DFT results

the RPA on formation and cohesion (on r2SCAN's orbitals) run on PtCu2 (space group P-3m1) finished: atomisation energy per atom within the random phase approximation (RPA) = 4.13 eV per atom, formation energy from exact exchange plus RPA correlation (EXX+RPA) = -0.10 eV per atom
the RPA on formation and cohesion (on r2SCAN's orbitals) run on barium calcium tungstate (Ba2CaWO6) (space group I4/m) finished: atomisation energy per atom within the random phase approximation (RPA) = 5.87 eV per atom, formation energy from exact exchange plus RPA correlation (EXX+RPA) = -3.04 eV per atom
the RPA on formation and cohesion (on r2SCAN's orbitals) run on Mn2Co3Si (space group Cmmm) finished: atomisation energy per atom within the random phase approximation (RPA) = 3.90 eV per atom
the RPA on formation and cohesion (on r2SCAN's orbitals) run on HfTaC2 (space group R-3m) finished: atomisation energy per atom within the random phase approximation (RPA) = 8.10 eV per atom, formation energy from exact exchange plus RPA correlation (EXX+RPA) = -0.94 eV per atom
the RPA on formation and cohesion (on r2SCAN's orbitals) run on Ti2Nb3B6 (space group Cmmm) finished: atomisation energy per atom within the random phase approximation (RPA) = 6.67 eV per atom
the RPA on formation and cohesion (on r2SCAN's orbitals) run on Li2Pd6B (space group P4/mmm) finished: atomisation energy per atom within the random phase approximation (RPA) = 3.62 eV per atom, formation energy from exact exchange plus RPA correlation (EXX+RPA) = -0.29 eV per atom
the RPA on formation and cohesion (on r2SCAN's orbitals) run on scheelite-type zirconium silicate finished: atomisation energy per atom within the random phase approximation (RPA) = 6.72 eV per atom
the RPA on formation and cohesion (on r2SCAN's orbitals) run on pseudobrookite-type magnesium dititanate finished: atomisation energy per atom within the random phase approximation (RPA) = 6.05 eV per atom
the RPA on formation and cohesion (on r2SCAN's orbitals) run on BaP3 (space group C2/m) finished: atomisation energy per atom within the random phase approximation (RPA) = 3.76 eV per atom, formation energy from exact exchange plus RPA correlation (EXX+RPA) = -0.81 eV per atom
the RPA on formation and cohesion (on r2SCAN's orbitals) run on Ba2Hg (space group I4/mmm) finished: atomisation energy per atom within the random phase approximation (RPA) = 1.73 eV per atom
the RPA on formation and cohesion (on r2SCAN's orbitals) run on zirconium diarsenide (ZrAs2) (space group Pnma) finished: atomisation energy per atom within the random phase approximation (RPA) = 4.79 eV per atom
the RPA on formation and cohesion (on r2SCAN's orbitals) run on alpha-silver gallium oxide finished: atomisation energy per atom within the random phase approximation (RPA) = 4.03 eV per atom, formation energy from exact exchange plus RPA correlation (EXX+RPA) = -1.43 eV per atom
the RPA on formation and cohesion (on r2SCAN's orbitals) run on BaCa2Si3O9 (space group P-1) finished: atomisation energy per atom within the random phase approximation (RPA) = 6.01 eV per atom, formation energy from exact exchange plus RPA correlation (EXX+RPA) = -3.32 eV per atom
the RPA on formation and cohesion (on r2SCAN's orbitals) run on MgCN2 (space group R-3m) finished: atomisation energy per atom within the random phase approximation (RPA) = 5.17 eV per atom, formation energy from exact exchange plus RPA correlation (EXX+RPA) = -0.67 eV per atom; vs experimental value: formation enthalpy -0.661 eV/atom (298 K)
the RPA on formation and cohesion (on r2SCAN's orbitals) run on Sr2Pt7Al12 (space group P-6) finished: atomisation energy per atom within the random phase approximation (RPA) = 4.80 eV per atom, formation energy from exact exchange plus RPA correlation (EXX+RPA) = -0.96 eV per atom
the RPA on formation and cohesion (on r2SCAN's orbitals) run on BiSb2Te4 (space group R-3m) finished: atomisation energy per atom within the random phase approximation (RPA) = 2.47 eV per atom, formation energy from exact exchange plus RPA correlation (EXX+RPA) = -0.063 eV per atom
the RPA on formation and cohesion (on r2SCAN's orbitals) run on Pt3In4 (space group R-3m) finished: atomisation energy per atom within the random phase approximation (RPA) = 4.30 eV per atom
the RPA on formation and cohesion (on r2SCAN's orbitals) run on CaGe2 (space group P-3m1) finished: atomisation energy per atom within the random phase approximation (RPA) = 3.55 eV per atom, formation energy from exact exchange plus RPA correlation (EXX+RPA) = -0.458 eV per atom
the RPA on formation and cohesion (on r2SCAN's orbitals) run on CsCl-type CaTl finished: atomisation energy per atom within the random phase approximation (RPA) = 2.29 eV per atom, formation energy from exact exchange plus RPA correlation (EXX+RPA) = -0.399 eV per atom; vs experimental value: formation enthalpy -163.2 kJ/mol
the RPA on formation and cohesion (on r2SCAN's orbitals) run on Ag2HgSiTe4 (space group I-42m) finished: atomisation energy per atom within the random phase approximation (RPA) = 2.52 eV per atom, formation energy from exact exchange plus RPA correlation (EXX+RPA) = -0.11 eV per atom
the RPA on formation and cohesion (on r2SCAN's orbitals) run on Cu4GaSn (space group P-6m2) finished: atomisation energy per atom within the random phase approximation (RPA) = 3.16 eV per atom
the RPA on formation and cohesion (on r2SCAN's orbitals) run on manganese metagermanate ilmenite finished: atomisation energy per atom within the random phase approximation (RPA) = 4.71 eV per atom
the RPA on formation and cohesion (on r2SCAN's orbitals) run on Li2SnF6 (space group P-31m) finished: atomisation energy per atom within the random phase approximation (RPA) = 4.10 eV per atom
the RPA on formation and cohesion (on r2SCAN's orbitals) run on Ca3Ga3N5 (space group P-1) finished: atomisation energy per atom within the random phase approximation (RPA) = 4.11 eV per atom, formation energy from exact exchange plus RPA correlation (EXX+RPA) = -0.771 eV per atom